Computed values

1. amorphous InGaZnO4, Zn atom (neighbours O at 1.86, 1.91, 1.99 and 2.11 Å; nearest metal In at 2.97 Å; 2.72 Å from the defect) at interstitial H (charge 0; as H on metal; nearest metals Zn at 1.7 Å, Zn at 2.7 Å, Zn at 2.8 Å, Ga at 2.9 Å and Zn at 3.0 Å): LAK on r2SCAN geometries (remark: a learned potential made the glass; the isotropic part lacks core polarization; this form is never the stable one in HSE06) isotropic part of the ⁶⁷Zn hyperfine interaction -8.1 MHz, ⁶⁷Zn hyperfine principal value (smallest in magnitude) -7.6 MHz, intermediate-magnitude principal component of the zinc-67 hyperfine interaction -8.1 MHz, principal ⁶⁷Zn HFCC (largest in magnitude) -8.6 MHz
2. amorphous oxide of Ga and Zn in the atomic ratio 1:5, Zn atom (neighbours O at 2.01, 2.06 and 2.11 Å; nearest metal Zn at 2.92 Å; 2.1 Å from the defect) with the most spin in its sphere at an O vacancy (charge +1; the missing O was bonded to 4 Zn; nearest metals Zn at 1.8 Å, Zn at 2.1 Å, Zn at 2.3 Å, Zn at 2.5 Å and Zn at 3.4 Å): LAK on r2SCAN geometries (remark: not checked against measurements; a learned potential made the glass; the isotropic part lacks core polarization; this form is never the stable one in HSE06) isotropic part of the ⁶⁷Zn hyperfine interaction 291 MHz, ⁶⁷Zn hyperfine principal value (smallest in magnitude) 281 MHz, intermediate-magnitude principal component of the zinc-67 hyperfine interaction 285 MHz, principal ⁶⁷Zn HFCC (largest in magnitude) 307 MHz
3. amorphous Ga-Zn oxide (Ga:Zn = 1:1), Zn atom (neighbours O at 1.93, 2.10 and 2.11 Å; H at 1.58 Å; nearest metal Ga at 2.84 Å; 1.58 Å from the defect) at an O vacancy holding one H (charge 0; as H on metal; the missing O was bonded to 1 Ga and 2 Zn; nearest metals Zn at 1.5 Å, Zn at 2.1 Å, Ga at 2.7 Å, Ga at 3.0 Å and Ga at 3.4 Å): LAK on r2SCAN geometries (remark: not checked against measurements; a learned potential made the glass; the isotropic part lacks core polarization; this form is never the stable one in HSE06) isotropic part of the ⁶⁷Zn hyperfine interaction 6.9 MHz, ⁶⁷Zn hyperfine principal value (smallest in magnitude) 6.7 MHz, intermediate-magnitude principal component of the zinc-67 hyperfine interaction 6.7 MHz, principal ⁶⁷Zn HFCC (largest in magnitude) 7.5 MHz
4. amorphous indium gallium zinc oxide with an atomic ratio of In:Ga:Zn = 1:3:6, Zn atom (neighbours O at 1.95, 1.96, 1.96 and 2.13 Å; nearest metal Ga at 2.88 Å; 3.63 Å from the defect) at an O vacancy (charge +1; the missing O was bonded to 1 In, 2 Ga and 1 Zn; nearest metals Ga at 1.7 Å, Zn at 1.9 Å, In at 2.5 Å, Ga at 2.7 Å and Ga at 3.0 Å): r2SCAN (remark: not checked against measurements; a learned potential made the glass; it may ionize in a larger cell; the isotropic part lacks core polarization; this form is never the stable one in HSE06) isotropic part of the ⁶⁷Zn hyperfine interaction 34.1 MHz, ⁶⁷Zn hyperfine principal value (smallest in magnitude) 33.4 MHz, intermediate-magnitude principal component of the zinc-67 hyperfine interaction 33.7 MHz, principal ⁶⁷Zn HFCC (largest in magnitude) 35.3 MHz